DFT results

compound & space group & case & theory & remark & atomic volume [Å³/atom] \\
\hline
Cd₂SnGeAs₄ & C2 & - & DFT (PBEsol) & - & 26 \\
ordered CdS₀.₂₅Te₀.₇₅ & R3m & - & DFT (LDA) & - & 31 \\
FeNi₉Cu₂ & P4/mmm & [001] axis strained uniaxially by -2.4% & DFT (PBEsol) & - & 11 \\
Co₂Ni₂AgAl₅ & P2/m & - & SevenNet-0 (machine-learned potential) & - & 13 \\
Ni3Sn-type Ti₃In & - & [11̄00] axis strained uniaxially by +0.5% & DFT (PBEsol) & - & 17 \\
Ta₇Cr & I4/mmm & - & hybrid DFT (HSE06) & - & 17 \\
CTe₂ & P4₂/mnm & - & DFT (LDA) & - & 31 \\
TlOBr & Pmmn & - & HSE06+D3(BJ) & - & 22 \\
ScHf3C2S2 & P3m1 & - & MACE-MPA-0 (machine-learned potential) & - & 15 \\
Cd5BeS3Te3 & Cm & -3.6% biaxial strain in the (001) plane & SevenNet-l3i5+D3(BJ) (machine-learned potential) & - & 27 \\
K₂Ti₄O₉ & C2/m & [010] axis strained uniaxially by -2.4% & hybrid DFT (HSE06) & - & 13 \\
Sc2AlBN4 & Pm & - & MACE-MPA-0 (machine-learned potential) & - & 11 \\
Ba₂Lu₂O₅ & Ima2 & +0.75% (100) biaxial strain & DFT (PBEsol) & - & 18 \\
RbK₄CuAs₂ & R3̄m & - & hybrid DFT (HSE06) & - & 32 \\
Pd₂BiTe & P6̄m2 & - & hybrid DFT (HSE06) & - & 22 \\
Pb3SnSe3Te & Amm2 & -3% biaxial strain in the (001) plane & PET-MAD-S 1.6 (machine-learned potential) & - & 30 \\
TaNb3N4 & P21/m & at 3 GPa & DFT (PBEsol) & - & 10 \\
Mg₄Zn₃O₇ & R3̄m & R3̄m configuration, 14% heteroatomic pairs & BLYP & - & 10 \\
VAg₃ & I4/mmm & - & SevenNet-l3i5 (machine-learned potential) & not the ground state & 17 \\
Cr₄Mn₂CAs & P3̄m1 & - & HISS & - & 11 \\
SrIrRhO₆ & P3̄1m & - & MACE-MPA-0 (machine-learned potential) & - & 15 \\
2H-AlP & - & -2.25% (0001) biaxial strain & GFN1-xTB (tight binding) & - & 21 \\
Pb₄Sn₃Te₇ & R3m & -3.6% (0001) biaxial strain & PET-OMat-S (machine-learned potential) & - & 33 \\
Ta₈Re & I4/mmm & - & DFT (PBEsol) & - & 17 \\
TiPd₂Ag₄ & C2/m & [010] axis strained uniaxially by -1% & EAM (force field) & doubtful: it relaxed to a cell whose proportions differ from the given one's by over 8% & 16 \\
RhNiAgIn₃ & Amm2 & -2% (001) biaxial strain & DFT (PBEsol) & - & 16 \\
Heusler MnCo₂Ge & - & -1.5% (001) biaxial strain & DFT (LDA) & - & 11 \\
MoSbF₆ & R3̄ & - & DFT (PBEsol) & - & 16 \\
ScNbZr₆ & P6̄m2 & - & DFT (PBEsol) & - & 22 \\
ZrTiSnS₆ & P3m1 & - & r²SCAN+rVV10 & - & 22 \\
In2GaAlP4 & R3m & +0.8% biaxial strain in the (0001) plane & DFT (PBEsol) & - & 23 \\
ordered Ge₀.₉Sn₀.₁ & I4̄ & - & DFT (r2SCAN) & - & 24 \\